According to GW (G0W0@PBEsol), tetragonal Ta-Tl compound Ta3Tl (No. 123) (pressure: 3 GPa) has a calculated VBM–CBM gap of 0.00 eV.
At the HSE06+D3(BJ) level, orthorhombic CuSiO3 (No. 51) (-1% biaxial strain parallel to (001)) (remark: not the ground state) shows a net spin moment of 0.20 μ_B/atom.
Experiment gives unstrained Y2O3 (Ia-3) an electronic permittivity of 3.72 (square of refractive index) and a refractive index of 1.859 (at 4000 nm, 295 K). According to LDA, A-type Y2O3 (+0.8% biaxial strain parallel to (0001)) has a one-third of the trace of the high-frequency dielectric tensor of 4.482, a directionally averaged long-wavelength refractive index of 2.117 and a refractive index difference n_e − n_o of -0.037.
According to r2SCAN, orthorhombic Ga2BP3 (No. 36) (-1.5% uniaxial deformation along [010]) (remark: without LO-TO splitting) has a highest optical phonon frequency at Γ of 710 cm⁻¹.